- FeNiB2 (Pmn21), (100) surface, 6.1 Å film: r2SCAN (remark: doubtful) average DOS within approximately ±0.2 eV of the Fermi level 0.394 states/eV per atom